First-principles data

We ran PBEsol on the band of the antisymmetric C-H stretch of CH3 bonded to N (the 3rd highest in wavenumber of 3 such; 2 modes per cell) at the reacting site after the step O-H* + Mo(NtBu)2(NMe2)2 → O-Mo(NtBu)2(NMe2)* + HNMe2 on low-cristobalite SiO₂(101) (single-silanol coverage: 4.9 nm⁻²) (1.6 nm² cell) (remark: not checked against measurements; the product may have lower forms; rough, from few k-points) and found that its total in-plane IR intensity per cell (both components added) is 12 km/mol.
We ran PBEsol on the band of the bend of OH bonded to two Hf (mixed with the Hf-O stretch of OH bonded to two Hf; the 4th highest in wavenumber of 5 such; one mode per cell) at the reacting site after the step O-H* + HfBr4 → O-HfBr3* + HBr on hydroxylated m-HfO₂(1̄11) with 2.3 terminal and 2.3 bridging OH groups per nm² (1.3 nm² cell) (remark: not checked against measurements; the product may have lower forms; less sure, as it couples to atoms that were held) and found that its IR intensity per cell with the field normal to the surface is 0.4 km/mol.
When the band of the rock of NH2 bonded to Si (mixed with the rock of CH3 bonded to Si; 2 modes per cell) at the reacting site after the step N-H* + SiMe3(NMe2) → N-SiMe3* + HNMe2 on dimerized Si(100)-(2×1) slab with one Si–NH₂ and one Si–H bond per dimer (all Si–NH₂ on the same side of the row) (1.2 nm² cell) is calculated with rev-vdW-DF2 (remark: not checked against measurements; the product may have lower forms), the IR intensity per cell with the field normal to the surface is 5.1 km/mol.
When the band of the bend of CH bonded to two C and Ru (the 6th highest in wavenumber of 7 such; 2 modes per cell) at the reacting site after the step aniline → NHPh* + H* (aniline dissociates at a bond to H) on bare Ru(0001) (1.0 nm² cell) is calculated with PBEsol (remark: not checked against measurements; the product may have lower forms), the IR intensity per cell with the field normal to the surface is 0.2 km/mol.
We ran rev-vdW-DF2 on the band of the symmetric Si-Cl stretch of Cl bonded to Si (one mode per cell) at the reacting site after the step SiH2Cl2(g) → SiHCl2* + H* (at two bonded surface atoms (bare Ge and bare Ge)) on Ge(110) covered with hydrogen except at the reacting site (1.4 nm² cell) (remark: not checked against measurements; the product may have lower forms) and found that its IR intensity per cell with the field normal to the surface is 36 km/mol.
We ran PBEsol on the band of the Si-H stretch of SiH bonded to three C (one mode per cell) at the reacting site before the step H* + H* → H2(g) (at an atom of a step's edge and the lower terrace's nearest (C-H and Si-H); with very narrow terraces) on H-covered (0001) surface of 4H-SiC with steps one bilayer high (2.6 nm² cell) (remark: not checked against measurements; rough, from few k-points) and found that its total in-plane IR intensity per cell (both components added) is 9.8 km/mol.
We ran rev-vdW-DF2 on the band of the bend of OH bonded to two Al (mixed with the rock of CH3 bonded to Si; the 2nd highest in wavenumber of 3 such; 2 modes per cell) at the reacting site after the step O-H* + SiMe3Cl → O-SiMe3* + HCl on OH-terminated α-Al₂O₃(0001) with 15.3 bridging OH nm⁻² (1.4 nm² cell) (remark: not checked against measurements; the product may have lower forms) and found that its IR intensity per cell with the field normal to the surface is 28 km/mol.
We ran rev-vdW-DF2 on the band of the Ge-H stretch of GeH3 bonded to Si (one mode per cell) at the reacting site after the step GeH4(g) → GeH3* + H* (at the two atoms of one dimer (bare Si and bare Si)) on clean Si0.5Ge0.5(001)-2×1 (2.5 nm² cell) (remark: not checked against measurements; the product may have lower forms) and found that its IR intensity per cell with the field normal to the surface is 25 km/mol.
We ran PBEsol on the band of the antisymmetric Mo-N stretch of NH2 bonded to two Mo (one mode per cell) at the reacting site after the step NH3 → NH2* + H* (NH3 dissociates at a bond to H) on bare Mo(110) (1.1 nm² cell) (remark: not checked against measurements; the product may have lower forms) and found that its IR intensity per cell with the field normal to the surface is 0.0 km/mol.
We ran r²SCAN+rVV10 on the band of the rock of CH3 bonded to Si (the 3rd highest in wavenumber of 3 such; 2 modes per cell) at the reacting site after the step N-H* + SiMe3Cl → N-SiMe2Cl* + CH4 on β-phase Si₃N₄ (0001) surface with areal densities of 6.0 NH₂/nm² and 6.0 NH/nm² (1.5 nm² cell) (remark: not checked against measurements; the product may have lower forms) and found that its IR intensity per cell with the field normal to the surface is 6.3 km/mol.
We ran PBEsol on the band of the rock of NH2 bonded to Al (mixed with the torsion of NH2 bonded to Al; the 2nd highest in wavenumber of 3 such; 2 modes per cell) on AlN(0001) with NH₂ and NH₃ coadsorbed in a 3:1 ratio and occupying all top-layer Al sites (1.0 nm² cell) (remark: not checked against measurements; the slab has an unscreened polarization field; rough, from few k-points) and found that its total in-plane IR intensity per cell (both components added) is 61 km/mol.
When the band of the Si-O stretch of OH bonded to Si (mixed with the motion of the slab's own bonds; the higher in wavenumber of 2 such; 3 modes per cell) on amorphous Si2N2O with 1.7 NH2, 3.4 OH and 3.4 NH per nm² (1.2 nm² cell) is calculated with rev-vdW-DF2 (remark: not checked against measurements; one small patch, and a learned potential made the glass), the IR intensity per cell with the field normal to the surface is 140 km/mol.